Simulation summary

α-aluminum oxide, silicon dopant on an aluminum site complexed with a gallium dopant on an aluminum site, in its lowest form at each charge | r²SCAN (remark: not checked against measurements) | lowest of the three principal elastic dipole components, charge +1, Fermi level pinned to the VBM (positive = lattice dilation) -2.4 eV | P_2 (principal elastic dipole components ordered P_1 ≤ P_2 ≤ P_3, positive = expansive), q = +1, E_F = E_VBM -1.8 eV | largest principal value of the elastic dipole tensor in charge state +1 with the Fermi level at the VBM (positive for lattice expansion) 5.8 eV